* LuGaSe2 (space group R-3m): r²SCAN+rVV10 ΔE(VB1–VB2) 1.77 eV